Relaxed structures from a DFT study of these cases:
- an O vacancy with added 2 H near the interface of Si4O5N2 on Si(001)
- an O vacancy near the interface of Si4O5N2 on Si(001)

They can include metastable forms and reference structures, such as a clean host or a free molecule. Learned potentials proposed many of the starting structures, and made any amorphous part.

A periodic cell (H8N22O53Si154), relaxed in r2SCAN:
237
Lattice="11.5491 0 0 0 11.5491 0 -0.5436 -0.5228 28.8671" pbc="T T T"
O 10.882 7.325 0.195
O 0.383 11.349 0.306
O 3.295 11.323 0.328
Si 10.289 11.423 0.51
Si 9.279 3.836 0.584
O 5.124 6.018 0.589
Si 4.556 7.534 0.648
Si 4.938 11.251 0.627
Si 2.184 3.542 0.666
Si 5.185 3.267 0.841
Si 9.435 7.461 1.031
Si 2.259 7.584 1.026
Si 1.836 11.347 1.123
Si 9.548 1.786 1.826
O 5.549 8.068 1.828
Si 5.457 5.231 2.033
Si 1.784 5.518 2.024
Si 9.535 9.591 1.976
Si 5.481 1.444 2.148
Si 1.828 1.817 2.244
Si 9.37 5.515 2.234
Si 5.525 9.658 2.282
Si 1.808 9.42 2.383
Si 7.576 1.712 3.274
Si 11.344 1.855 3.419
Si 7.377 5.597 3.415
Si 11.397 5.556 3.429
Si 7.601 9.652 3.397
Si 3.64 5.555 3.506
Si 11.329 9.454 3.517
Si 3.69 1.717 3.636
Si 3.682 9.562 3.737
Si 7.488 3.645 4.735
Si 7.49 7.604 4.701
Si 7.574 -0.071 4.827
Si 11.351 7.495 4.811
Si 11.358 11.445 4.786
Si 3.694 3.682 4.914
Si 11.373 3.701 4.86
Si 3.693 7.509 4.87
Si 3.637 11.44 5.053
Si 9.402 7.528 6.13
Si 9.474 -0.111 6.191
Si 1.742 3.679 6.235
Si 5.638 3.667 6.214
Si 9.409 3.697 6.159
Si 1.732 7.531 6.183
Si 5.635 7.551 6.18
Si 5.651 11.422 6.224
Si 1.663 11.431 6.254
Si 5.647 5.623 7.546
Si 9.418 5.626 7.533
Si 1.708 9.47 7.532
Si 5.616 9.476 7.548
Si 9.445 9.473 7.502
Si 1.724 1.778 7.611
Si 5.623 1.763 7.591
Si 9.455 1.79 7.564
Si 1.744 5.625 7.574
Si 3.681 1.751 8.92
Si 7.537 1.755 8.932
Si 3.699 5.63 8.91
Si 7.534 5.628 8.939
Si 11.353 5.63 8.918
Si 3.649 9.492 8.865
Si 7.54 9.487 8.898
Si 11.356 9.482 8.897
Si 11.364 1.777 8.953
Si 3.666 7.593 10.246
Si -0.172 -0.165 10.303
Si 3.664 -0.172 10.278
Si 7.529 -0.162 10.306
Si -0.172 3.695 10.286
Si 3.692 3.677 10.256
Si 7.527 3.678 10.259
Si -0.171 7.584 10.263
Si 7.539 7.582 10.265
Si 5.575 -0.163 11.65
Si 9.437 3.641 11.604
Si 1.775 3.657 11.624
Si 5.613 3.686 11.618
Si 1.752 7.559 11.642
Si 9.465 7.605 11.617
Si 5.595 7.663 11.592
Si 1.767 -0.175 11.677
Si 9.458 -0.157 11.671
Si 9.482 5.611 12.825
Si 5.568 5.701 12.828
Si 1.765 5.587 12.947
Si 1.751 1.753 13.046
Si 5.577 1.757 13.001
Si 9.448 1.759 13.041
Si 1.81 9.458 13.068
Si 5.631 9.521 13.097
Si 9.45 9.493 13.062
Si 7.534 5.785 14.05
Si -0.212 5.426 14.221
Si 3.722 5.68 14.269
Si -0.18 1.701 14.426
Si 7.491 1.72 14.372
Si 3.686 1.814 14.412
Si -0.151 9.414 14.381
Si 3.729 9.463 14.504
Si 7.566 9.617 14.513
Si 7.336 3.856 15.272
Si -0.123 7.349 15.492
Si 7.571 7.553 15.617
Si 3.636 3.822 15.702
Si -0.183 -0.248 15.794
Si 3.752 -0.096 15.79
Si -0.256 3.609 15.814
Si 3.778 7.472 15.833
Si 7.631 -0.022 16.05
Si 9.073 3.845 16.733
Si 5.636 4.449 16.789
Si 9.534 7.065 16.809
Si 1.715 6.919 16.855
Si 1.759 0.177 16.982
H 1.73 1.674 16.97
Si 1.729 4.382 17.013
Si 5.807 6.8 16.953
Si 5.587 -0.032 17.295
N 9.288 5.408 17.415
Si 9.687 -0.081 17.471
O 8.311 2.749 17.768
O 1.407 8.024 18.045
O 5.371 10.119 18.19
O 6.052 3.955 18.335
N 5.653 1.35 18.417
O 9.512 10.166 18.432
O 10.214 1.076 18.538
O 2.057 3.653 18.454
O 6.286 6.963 18.523
N 9.856 7.569 18.466
Si 6.908 2.597 18.596
Si 9.695 5.932 18.979
Si 1.844 -0.031 19.313
Si 9.428 8.897 19.437
H 10.899 5.247 19.492
O 3.403 8.694 19.523
Si 4.43 9.953 19.529
N 3.56 -0.09 19.594
Si 1.781 8.449 19.553
Si 4.537 1.335 19.778
N 1.031 1.487 19.896
Si 1.91 3.025 19.946
Si 7.142 7.058 19.903
Si 10.857 1.313 20.028
N 7.825 8.654 20.012
N 1.163 10.033 19.997
O 7.405 2.319 20.101
N 8.477 5.91 20.152
O 1.244 7.161 20.421
N 3.462 2.532 20.551
O 7.556 -0.299 20.816
O 1.19 4.278 20.754
O 10.387 9.034 20.786
O 5.421 9.698 20.784
O 10.614 0.006 20.94
O 10.138 2.498 20.875
H 6.147 6.853 20.956
Si 7.025 9.738 21.06
Si 7.044 1.193 21.234
Si -0.084 10.206 21.177
N 5.359 1.176 21.334
Si 0.862 5.81 21.313
Si 9.071 5.662 21.746
H 2.884 0.526 22.073
Si 3.861 1.618 22.06
N 10.812 5.893 22.071
O 8.685 4.172 22.242
Si 9.27 2.672 22.26
H 1.87 5.975 22.358
O 7.991 1.676 22.452
O 8.139 6.704 22.577
O 7.307 9.258 22.597
O 0.582 10.363 22.66
Si 7.235 7.809 23.326
O 5.644 7.414 23.38
O 3.935 2.05 23.634
O 10.192 2.419 23.552
H 1.519 5.227 23.802
Si 10.936 6.155 23.794
O 10.74 7.752 24.091
Si 1.015 10.878 24.166
O 2.518 -0.069 24.377
H 7.074 4.364 24.375
O 3.208 8.058 24.355
N 0.783 5.423 24.464
O 9.626 5.516 24.511
O 0.052 0.532 24.638
Si 4.702 7.503 24.698
Si 3.573 1.055 24.914
Si 10.495 1.664 24.944
N 7.822 7.749 24.938
N 0.871 9.465 25.126
N 7.094 4.949 25.198
O 4.91 0.299 25.432
O 4.587 6.017 25.381
Si 8.361 6.088 25.353
Si 10.89 8.754 25.362
O 9.781 9.918 25.464
O 9.207 0.927 25.602
Si 2.189 8.492 25.57
N 5.365 8.622 25.825
O 10.998 2.784 25.986
Si 7.046 8.839 26.045
N 7.261 10.561 26.028
O 3.011 1.977 26.122
Si 1.324 5.564 26.08
Si 5.715 5.142 26.189
O 1.84 7.084 26.301
Si 8.889 11.028 26.254
O 2.471 4.499 26.491
O 2.955 9.411 26.646
Si 5.926 -0.068 26.661
O 10.88 7.901 26.734
N 5.084 3.669 26.815
Si 3.391 3.285 27.041
N 8.843 6.166 26.979
N -0.026 5.253 27.092
Si 4.442 9.114 27.174
O 6.496 1.304 27.315
Si -0.416 3.597 27.368
O 6.266 6.046 27.432
Si 10.429 6.519 27.465
O 7.429 8.394 27.568
O 9.205 11.03 27.849
Si 6.067 2.751 27.946
N 5.092 10.548 27.885
Si 7.594 6.809 27.974
O 0.704 2.812 28.218
O 4.348 7.899 28.221
O 9.855 3.545 28.318
O 7.403 3.464 28.511
H 1.178 7.317 28.549
N 3.179 2.954 28.748

A periodic cell (H8N22O53Si154), relaxed in r2SCAN:
237
Lattice="11.5491 0 0 0 11.5491 0 -0.5436 -0.5228 28.8671" pbc="T T T"
O 10.915 7.283 0.13
O 3.307 11.326 0.325
O 0.401 11.352 0.301
Si 10.306 11.415 0.498
Si 9.298 3.843 0.551
O 5.167 6.031 0.592
Si 4.95 11.257 0.626
Si 2.196 3.57 0.651
Si 4.58 7.538 0.656
Si 5.187 3.294 0.809
Si 9.476 7.439 0.981
Si 2.277 7.589 1.004
Si 1.85 11.355 1.121
Si 9.562 1.79 1.802
O 5.545 8.072 1.856
Si 5.477 5.236 2.035
Si 1.796 5.531 2.022
Si 9.557 9.57 1.951
Si 5.483 1.469 2.126
Si 1.842 1.833 2.229
Si 9.385 5.513 2.216
Si 5.535 9.667 2.291
Si 1.822 9.422 2.374
Si 7.583 1.722 3.256
Si 11.353 1.86 3.406
Si 7.397 5.601 3.412
Si 11.404 5.557 3.425
Si 7.621 9.648 3.386
Si 3.653 5.561 3.505
Si 11.34 9.451 3.51
Si 3.698 1.726 3.63
Si 3.688 9.568 3.742
Si 7.497 3.647 4.734
Si 7.499 7.606 4.703
Si 7.582 -0.067 4.814
Si 11.353 7.495 4.811
Si 11.361 11.447 4.78
Si 3.698 3.687 4.917
Si 11.377 3.7 4.858
Si 3.698 7.512 4.875
Si 3.639 11.45 5.054
Si 9.405 7.529 6.138
Si 9.475 -0.107 6.192
Si 1.743 3.68 6.238
Si 5.643 3.669 6.219
Si 9.413 3.697 6.165
Si 1.733 7.529 6.186
Si 5.641 7.552 6.185
Si 5.657 11.425 6.223
Si 1.664 -0.114 6.256
Si 9.415 5.626 7.544
Si 1.703 9.47 7.534
Si 9.44 9.476 7.51
Si 1.72 1.78 7.62
Si 5.624 1.764 7.602
Si 9.451 1.79 7.576
Si 1.741 5.624 7.582
Si 5.647 5.623 7.557
Si 5.615 9.478 7.553
Si 3.676 1.75 8.932
Si 3.695 5.627 8.921
Si 11.35 5.629 8.93
Si 3.642 9.488 8.869
Si 7.535 9.485 8.914
Si 11.353 9.481 8.905
Si 7.535 1.758 8.956
Si 11.359 1.778 8.967
Si 7.531 5.627 8.956
Si -0.181 -0.167 10.316
Si 3.647 -0.181 10.286
Si 7.519 -0.167 10.328
Si -0.182 3.695 10.303
Si 3.684 3.676 10.276
Si 7.52 3.683 10.291
Si -0.18 7.584 10.278
Si 3.655 7.59 10.257
Si 7.527 7.58 10.289
Si 1.763 3.658 11.646
Si 9.434 3.651 11.637
Si 9.459 7.605 11.64
Si 5.576 7.652 11.617
Si 1.753 -0.181 11.697
Si 5.552 -0.178 11.662
Si 9.453 -0.165 11.693
Si 5.599 3.683 11.651
Si 1.742 7.555 11.659
Si 9.476 5.622 12.869
Si 5.539 5.699 12.874
Si 5.55 1.735 13.016
Si 1.745 5.588 12.973
Si 1.739 1.75 13.064
Si 9.437 1.754 13.06
Si 1.789 9.45 13.094
Si 5.607 9.511 13.121
Si 9.443 9.486 13.095
Si 7.518 5.787 14.081
Si -0.215 5.455 14.28
Si 3.679 5.673 14.322
Si -0.19 1.702 14.447
Si 7.469 1.679 14.374
Si 3.665 1.811 14.444
Si -0.161 9.4 14.43
Si 3.701 9.459 14.537
Si 7.545 9.606 14.53
Si 7.279 3.819 15.24
Si -0.127 7.358 15.607
Si 7.548 7.558 15.655
Si -0.179 -0.243 15.817
Si 3.731 -0.099 15.826
Si -0.275 3.609 15.838
Si 3.602 3.807 15.763
Si 3.713 7.474 15.882
Si 7.63 -0.049 16.078
Si 9.019 3.786 16.682
Si 5.623 4.458 16.797
Si 9.492 7.02 16.864
Si 1.747 0.175 17.041
H 1.725 1.674 17.049
Si 5.749 6.821 16.962
Si 1.693 6.878 17
Si 1.69 4.368 17.084
Si 5.583 -0.025 17.311
N 9.11 5.362 17.348
Si 9.7 -0.159 17.5
O 8.292 2.699 17.749
O 5.386 10.133 18.216
O 6.065 3.967 18.336
N 5.643 1.362 18.431
O 1.424 7.787 18.35
O 9.615 10.021 18.391
O 6.145 7.042 18.544
O 10.196 0.998 18.584
Si 6.901 2.598 18.6
O 1.93 3.709 18.577
N 9.782 7.382 18.564
Si 9.382 5.731 18.977
Si 1.85 -0.048 19.379
H 0.22 5.861 19.411
H 10.202 4.64 19.537
Si 9.442 8.796 19.457
N 3.568 -0.081 19.618
O 3.479 8.698 19.591
Si 4.465 9.981 19.567
Si 4.534 1.348 19.796
Si 1.885 8.396 19.775
Si 6.991 7.141 19.927
N 1.024 1.478 19.971
N 7.817 8.676 20.014
Si 10.849 1.264 20.067
O 7.404 2.353 20.11
Si 1.892 3.042 20.061
N 1.219 9.999 20.082
N 8.183 5.882 20.159
N 3.464 2.536 20.584
O 7.598 -0.254 20.793
Si 0.567 5.817 20.821
O 10.421 8.964 20.788
O 5.46 9.774 20.823
O 10.127 2.448 20.909
O 1.512 7.217 20.895
O 10.605 -0.058 20.955
O 1.299 4.305 21.005
H 5.988 7.066 20.988
Si 7.067 9.79 21.066
Si 7.051 1.219 21.236
Si -0.077 10.156 21.205
N 5.371 1.188 21.342
Si 8.951 5.662 21.69
N 10.721 5.927 21.918
H 2.915 0.519 22.096
Si 3.88 1.621 22.082
O 8.651 4.169 22.223
Si 9.252 2.676 22.274
O 7.975 1.684 22.477
O 8.099 6.732 22.559
O 7.362 9.317 22.603
O 0.572 10.343 22.687
Si 7.241 7.864 23.316
O 5.649 7.491 23.364
O 10.179 2.456 23.567
Si 10.94 6.201 23.635
O 3.949 2.054 23.654
H 1.171 4.691 23.695
O 10.805 7.783 24.015
N 0.834 5.477 24.239
Si 1.023 10.886 24.169
H 7.061 4.407 24.297
O 3.233 8.122 24.334
O 2.529 -0.071 24.378
O 9.643 5.574 24.408
O 0.063 0.554 24.608
Si 4.712 7.543 24.682
Si 3.59 1.041 24.919
Si 10.499 1.667 24.936
N 7.84 7.774 24.918
N 7.106 4.969 25.136
N 0.88 9.491 25.142
O 4.603 6.048 25.347
Si 8.383 6.102 25.287
Si 10.904 8.761 25.315
O 4.927 0.275 25.417
O 9.791 9.926 25.418
Si 2.196 8.502 25.544
O 9.219 0.93 25.601
N 5.381 8.634 25.83
Si 1.327 5.542 25.904
O 11.031 2.776 25.97
Si 7.062 8.844 26.041
N 7.278 10.564 26.03
O 3.036 1.943 26.142
Si 5.731 5.158 26.139
O 1.8 7.062 26.174
Si 8.908 11.023 26.238
O 2.458 4.457 26.33
Si 5.936 -0.07 26.657
O 10.871 7.9 26.677
O 2.953 9.358 26.677
N 5.091 3.688 26.773
N 8.864 6.149 26.915
Si 3.394 3.301 26.992
N 0 5.249 26.972
Si 4.456 9.107 27.181
O 6.489 1.314 27.298
Si -0.394 3.616 27.336
O 6.29 6.041 27.393
Si 10.454 6.502 27.392
O 7.463 8.382 27.553
O 9.238 11.013 27.83
Si 6.071 2.771 27.914
Si 7.628 6.79 27.929
N 5.099 10.551 27.883
O 0.711 2.838 28.209
O 4.401 7.898 28.235
O 9.875 3.595 28.29
O 7.421 3.464 28.476
H 1.215 7.304 28.514
N 3.183 3.016 28.713

A periodic cell (H8N22O53Si154, charge +1, net moment 1 μB), relaxed in r2SCAN:
237
Lattice="11.5491 0 0 0 11.5491 0 -0.5436 -0.5228 28.8671" pbc="T T T"
O 10.913 7.312 0.125
O 0.407 11.345 0.284
O 3.313 11.316 0.304
Si 10.313 11.415 0.496
Si 9.298 3.829 0.562
O 5.175 6.015 0.581
Si 4.593 7.523 0.649
Si 4.953 11.246 0.624
Si 2.201 3.551 0.66
Si 5.2 3.277 0.826
Si 9.474 7.447 0.996
Si 2.292 7.575 1.005
Si 1.857 11.343 1.109
Si 9.564 1.78 1.808
O 5.574 8.067 1.827
Si 5.488 5.228 2.034
Si 1.804 5.517 2.022
Si 9.558 9.577 1.955
Si 5.491 1.449 2.131
Si 1.844 1.814 2.228
Si 9.4 5.509 2.213
Si 5.544 9.657 2.284
Si 1.825 9.414 2.364
Si 7.588 1.711 3.262
Si 11.359 1.85 3.408
Si 11.415 5.55 3.427
Si 7.408 5.593 3.408
Si 7.624 9.645 3.389
Si 3.663 5.551 3.502
Si 11.347 9.444 3.506
Si 3.703 1.715 3.629
Si 3.694 9.554 3.731
Si 7.505 3.64 4.732
Si 7.507 7.598 4.699
Si 7.588 -0.075 4.819
Si 11.362 7.49 4.81
Si 11.368 11.437 4.779
Si 3.706 3.677 4.914
Si 11.385 3.692 4.858
Si 3.705 7.503 4.87
Si 3.646 11.436 5.047
Si 9.413 7.522 6.135
Si 1.752 3.672 6.237
Si 5.651 3.662 6.215
Si 9.421 3.69 6.163
Si 1.741 7.522 6.185
Si 5.648 7.544 6.18
Si 5.661 11.416 6.221
Si 9.483 11.433 6.192
Si 1.673 11.425 6.253
Si 9.423 5.619 7.54
Si 1.712 9.463 7.533
Si 5.622 9.469 7.55
Si 9.448 9.467 7.509
Si 1.729 1.771 7.616
Si 5.63 1.757 7.596
Si 9.459 1.782 7.571
Si 1.749 5.618 7.578
Si 5.654 5.616 7.552
Si 3.684 1.743 8.928
Si 7.542 1.75 8.949
Si 3.703 5.622 8.916
Si 11.357 5.622 8.926
Si 3.652 9.482 8.868
Si 7.542 9.478 8.91
Si 11.361 9.474 8.903
Si 11.367 1.77 8.96
Si 7.538 5.621 8.951
Si -0.174 -0.172 10.312
Si 3.662 -0.185 10.285
Si 7.528 -0.173 10.323
Si -0.175 3.688 10.296
Si 3.69 3.671 10.269
Si 7.526 3.675 10.282
Si -0.172 7.577 10.274
Si 3.664 7.584 10.255
Si 7.535 7.573 10.284
Si 9.441 3.643 11.627
Si 1.769 3.651 11.638
Si 5.605 3.678 11.641
Si 5.585 7.647 11.614
Si 9.466 7.599 11.634
Si 1.763 -0.185 11.687
Si 5.567 -0.18 11.664
Si 9.459 -0.169 11.687
Si 1.75 7.55 11.654
Si 9.482 5.614 12.858
Si 5.544 5.691 12.865
Si 5.564 1.739 13.016
Si 1.748 5.58 12.966
Si 1.751 1.744 13.055
Si 9.444 1.75 13.055
Si 1.798 9.449 13.083
Si 5.621 9.505 13.12
Si 9.45 9.482 13.087
Si 7.523 5.776 14.069
Si -0.214 5.444 14.271
Si 3.683 5.664 14.31
Si -0.179 1.695 14.433
Si 7.481 1.696 14.38
Si 3.676 1.806 14.437
Si -0.152 9.4 14.416
Si 3.709 9.458 14.525
Si 7.56 9.597 14.534
Si 7.309 3.834 15.268
Si -0.121 7.357 15.584
Si 7.555 7.535 15.646
Si -0.176 -0.246 15.807
Si 3.742 -0.103 15.821
Si -0.262 3.595 15.827
Si 3.614 3.8 15.755
Si 3.715 7.472 15.86
Si 7.63 -0.041 16.069
Si 9.054 3.789 16.714
Si 5.627 4.455 16.8
Si 5.739 6.818 16.941
Si 9.511 7.022 16.854
Si 1.753 0.176 17.026
H 1.735 1.675 17.049
Si 1.697 6.867 16.969
Si 1.699 4.361 17.065
Si 5.589 -0.03 17.314
N 9.229 5.353 17.406
Si 9.694 -0.116 17.479
O 8.301 2.708 17.769
O 5.38 10.133 18.23
O 6.061 3.968 18.345
O 1.404 7.769 18.327
N 5.651 1.357 18.439
O 9.568 10.102 18.419
O 6.104 7.064 18.531
N 9.75 7.469 18.537
O 10.218 1.042 18.555
Si 6.904 2.603 18.607
O 1.933 3.728 18.577
Si 9.452 5.823 19.018
Si 1.847 -0.047 19.359
H 0.08 5.713 19.37
Si 9.402 8.858 19.447
N 3.561 -0.08 19.628
O 3.452 8.696 19.593
Si 4.449 9.977 19.57
Si 1.856 8.394 19.741
Si 4.539 1.343 19.795
Si 6.96 7.157 19.898
Si 10.858 1.293 20.04
N 1.033 1.484 19.961
Si 1.904 3.036 20.044
N 7.786 8.687 20.013
O 7.405 2.356 20.121
N 8.155 5.887 20.126
N 1.195 9.998 20.062
N 3.472 2.543 20.581
O 7.584 -0.26 20.809
Si 0.534 5.772 20.764
O 1.454 7.181 20.84
O 10.38 9.001 20.791
O 5.43 9.767 20.84
O 10.601 -0.02 20.943
O 10.142 2.489 20.882
O 1.295 4.296 21.007
H 5.982 7.064 20.983
Si 7.038 9.79 21.072
Si 7.051 1.218 21.24
Si -0.097 10.182 21.183
N 5.371 1.188 21.351
Si 8.932 5.646 21.63
N 10.719 5.917 21.908
H 2.904 0.538 22.098
Si 3.881 1.629 22.077
Si 9.261 2.68 22.247
O 8.651 4.173 22.22
O 7.999 1.678 22.472
O 8.154 6.723 22.569
O 7.352 9.305 22.606
O 0.563 10.36 22.67
Si 7.26 7.848 23.304
O 5.676 7.444 23.361
O 10.202 2.484 23.547
Si 10.845 6.266 23.582
O 3.948 2.07 23.651
H 1.645 5.604 23.672
H 0.626 4.39 24.048
O 10.855 7.817 23.979
Si 1.032 10.909 24.14
N 0.824 5.379 24.242
H 7.066 4.41 24.283
O 3.25 8.097 24.302
O 2.539 -0.065 24.368
O 9.689 5.574 24.46
O 0.074 0.574 24.593
Si 4.738 7.525 24.674
Si 3.599 1.052 24.912
Si 10.503 1.678 24.916
N 7.866 7.77 24.91
N 7.113 4.963 25.129
N 0.898 9.508 25.119
O 4.6 6.029 25.339
Si 8.377 6.102 25.302
Si 10.921 8.789 25.311
O 4.929 0.285 25.421
O 9.806 9.941 25.409
Si 2.222 8.532 25.503
O 9.233 0.945 25.594
N 5.396 8.624 25.814
O 11.054 2.813 25.927
Si 1.343 5.543 26.049
Si 7.078 8.845 26.031
N 7.288 10.566 26.016
O 3.026 1.958 26.127
Si 5.735 5.143 26.14
O 1.788 7.064 26.073
Si 8.913 11.036 26.236
O 2.475 4.465 26.374
O 10.882 7.88 26.637
Si 5.943 -0.073 26.656
O 2.973 9.345 26.654
N 5.1 3.675 26.776
N 8.857 6.143 26.925
Si 3.416 3.276 27.02
N -0.023 5.241 26.985
Si 4.476 9.093 27.177
O 6.504 1.307 27.299
Si -0.4 3.584 27.343
O 6.291 6.041 27.38
Si 10.434 6.516 27.399
O 7.469 8.38 27.543
O 9.246 11.019 27.821
Si 6.082 2.758 27.929
Si 7.619 6.79 27.945
N 5.111 10.536 27.874
O 0.733 2.835 28.19
O 4.393 7.868 28.206
O 9.865 3.546 28.271
O 7.424 3.469 28.479
H 1.236 7.275 28.505
N 3.193 2.991 28.724

A periodic cell (H8N22O53Si154, charge +2), relaxed in r2SCAN:
237
Lattice="11.5491 0 0 0 11.5491 0 -0.5436 -0.5228 28.8671" pbc="T T T"
O 10.904 7.329 0.158
O 0.402 11.347 0.282
O 3.309 11.318 0.306
Si 10.309 11.419 0.504
Si 9.29 3.83 0.571
O 5.16 6.014 0.577
Si 4.583 7.525 0.648
Si 4.948 11.251 0.63
Si 2.191 3.543 0.671
Si 5.195 3.27 0.842
Si 9.462 7.459 1.027
Si 2.285 7.573 1.016
Si 1.852 11.343 1.109
Si 9.561 1.782 1.815
O 5.585 8.071 1.808
Si 5.481 5.231 2.032
Si 1.8 5.514 2.026
Si 9.553 9.59 1.97
Si 5.492 1.444 2.143
Si 1.838 1.81 2.235
Si 9.399 5.508 2.221
Si 5.545 9.656 2.28
Si 1.821 9.416 2.366
Si 7.589 1.711 3.268
Si 11.356 1.851 3.413
Si 7.403 5.594 3.407
Si 11.415 5.551 3.431
Si 7.619 9.65 3.395
Si 3.662 5.552 3.502
Si 11.347 9.448 3.512
Si 3.7 1.715 3.631
Si 3.695 9.553 3.726
Si 7.506 3.643 4.731
Si 7.509 7.6 4.697
Si 7.59 -0.073 4.823
Si 11.365 7.492 4.811
Si 11.371 11.439 4.782
Si 3.709 3.678 4.912
Si 11.388 3.694 4.86
Si 3.707 7.505 4.867
Si 3.649 11.433 5.044
Si 9.416 7.524 6.13
Si 1.757 3.675 6.234
Si 5.654 3.665 6.21
Si 9.423 3.693 6.159
Si 1.746 7.526 6.182
Si 5.651 7.546 6.175
Si 1.678 11.426 6.249
Si 5.663 11.418 6.218
Si 9.487 11.434 6.191
Si 5.66 5.619 7.544
Si 9.43 5.622 7.534
Si 1.721 9.467 7.53
Si 5.629 9.472 7.543
Si 9.456 9.469 7.504
Si 1.739 1.772 7.608
Si 5.637 1.76 7.587
Si 9.466 1.786 7.565
Si 1.757 5.621 7.572
Si 3.695 1.747 8.917
Si 7.548 1.752 8.935
Si 3.711 5.627 8.908
Si 7.544 5.624 8.94
Si 11.366 5.625 8.917
Si 3.663 9.488 8.863
Si 7.549 9.482 8.899
Si 11.369 9.477 8.895
Si 11.378 1.772 8.95
Si 3.677 7.589 10.246
Si -0.16 -0.168 10.302
Si 3.682 -0.176 10.277
Si 7.539 -0.168 10.308
Si -0.161 3.69 10.284
Si 3.701 3.673 10.254
Si 7.534 3.676 10.265
Si -0.16 7.58 10.263
Si 7.544 7.576 10.27
Si 9.45 3.638 11.604
Si 1.785 3.653 11.623
Si 5.615 3.682 11.623
Si 1.763 7.555 11.642
Si 9.476 7.604 11.615
Si 5.599 7.655 11.602
Si 1.782 -0.177 11.67
Si 5.588 -0.169 11.659
Si 9.469 -0.162 11.67
Si 9.492 5.61 12.824
Si 5.556 5.693 12.843
Si 1.773 5.582 12.948
Si 1.766 1.748 13.041
Si 5.584 1.754 13.009
Si 9.454 1.754 13.04
Si 1.825 9.46 13.062
Si 5.64 9.512 13.108
Si 9.463 9.489 13.063
Si 7.538 5.769 14.038
Si -0.203 5.432 14.227
Si 3.709 5.669 14.299
Si -0.169 1.69 14.411
Si 7.499 1.722 14.379
Si 3.692 1.805 14.421
Si -0.133 9.427 14.377
Si 3.731 9.463 14.512
Si 7.583 9.609 14.52
Si 7.345 3.859 15.289
Si -0.065 7.368 15.495
Si 7.574 7.529 15.606
Si 3.639 3.797 15.732
Si -0.178 -0.242 15.8
Si 3.753 -0.102 15.807
Si -0.242 3.593 15.795
Si 3.763 7.48 15.854
Si 7.628 -0.023 16.053
Si 9.101 3.811 16.732
Si 5.638 4.444 16.802
Si 9.575 7.081 16.751
Si 5.791 6.796 16.934
Si 1.725 6.867 16.902
Si 1.759 0.182 17.001
H 1.745 1.681 17.041
Si 1.717 4.361 17.014
Si 5.589 -0.039 17.308
N 9.388 5.385 17.427
Si 9.678 -0.055 17.459
O 8.324 2.76 17.799
O 1.356 7.786 18.24
O 5.369 10.121 18.227
N 5.654 1.351 18.434
O 6.063 3.965 18.358
N 9.789 7.617 18.448
O 10.227 1.1 18.532
O 1.928 3.741 18.54
O 6.249 6.979 18.519
O 9.483 10.215 18.459
Si 6.91 2.601 18.61
Si 9.555 6.033 18.935
Si 1.84 -0.046 19.328
Si 9.382 8.946 19.441
H 11.076 5.555 19.546
N 3.551 -0.093 19.625
O 3.4 8.679 19.559
Si 4.423 9.953 19.555
Si 1.795 8.406 19.652
Si 4.534 1.335 19.784
N 1.027 1.489 19.937
Si 7.071 7.088 19.896
Si 10.85 1.319 20.024
Si 1.904 3.021 19.986
N 7.794 8.655 20.031
N 1.16 9.999 20.027
O 7.409 2.326 20.121
N 8.419 5.887 20.14
N 3.462 2.547 20.561
O 1.309 7.121 20.681
O 7.54 -0.302 20.802
Si 0.435 5.744 20.846
O 10.364 9.031 20.784
O 5.398 9.691 20.823
O 10.592 0.008 20.929
O 10.142 2.521 20.878
O 1.224 4.312 20.908
H 6.111 6.843 20.97
Si 7.001 9.749 21.078
Si 7.036 1.188 21.235
Si -0.106 10.21 21.178
N 5.354 1.181 21.343
Si 8.947 5.624 21.739
N 10.709 5.879 22.013
H 2.876 0.547 22.081
Si 3.863 1.628 22.069
O 8.613 4.143 22.249
Si 9.249 2.653 22.254
O 8.004 1.632 22.458
O 8.107 6.705 22.577
O 7.317 9.278 22.61
O 0.563 10.376 22.656
Si 7.226 7.835 23.335
O 5.647 7.423 23.37
O 10.194 2.475 23.548
O 3.935 2.073 23.638
H 1.638 5.558 23.74
Si 10.851 6.24 23.689
O 10.852 7.797 24.025
Si 1.026 10.917 24.141
H 0.608 4.359 24.166
H 7.069 4.373 24.342
N 0.816 5.354 24.315
O 3.23 8.087 24.309
O 2.532 -0.056 24.36
O 9.652 5.552 24.493
O 0.066 0.578 24.593
Si 4.716 7.518 24.693
Si 3.589 1.063 24.913
Si 10.499 1.682 24.93
N 7.846 7.763 24.928
N 0.886 9.514 25.113
N 7.092 4.963 25.161
Si 8.349 6.099 25.35
Si 10.914 8.8 25.344
O 4.92 0.302 25.424
O 4.58 6.027 25.363
O 9.792 9.944 25.415
Si 2.211 8.544 25.512
O 9.23 0.951 25.609
N 5.38 8.628 25.816
O 11.056 2.834 25.92
Si 7.06 8.851 26.048
N 7.276 10.571 26.016
O 3.008 1.979 26.116
Si 1.346 5.559 26.12
O 1.777 7.082 26.1
Si 5.714 5.144 26.172
Si 8.9 11.041 26.249
O 2.476 4.483 26.427
O 2.965 9.374 26.646
Si 5.934 -0.064 26.662
O 10.875 7.896 26.67
N 5.09 3.673 26.797
Si 3.409 3.272 27.044
N -0.038 5.252 27.02
N 8.846 6.159 26.96
Si 4.461 9.105 27.182
O 6.504 1.312 27.302
Si -0.41 3.585 27.355
O 6.279 6.056 27.397
Si 10.423 6.532 27.438
O 7.451 8.391 27.558
O 9.235 11.016 27.829
Si 6.076 2.756 27.947
N 5.103 10.543 27.876
Si 7.601 6.806 27.978
O 0.728 2.837 28.192
O 4.361 7.871 28.197
O 9.845 3.525 28.262
O 7.411 3.479 28.496
H 1.228 7.272 28.515
N 3.186 2.97 28.739
